First-principles data

PdPtAuZn (P4/mmm), 2 + 2 superlattice by r²SCAN+rVV10 → calculated energy gap 0.00 eV
Cu5Au5Sn2 (P2), m/n superlattice, m = 1, n = 1 by GGA-PBEsol → volume per atom 15.5 Å³ per atom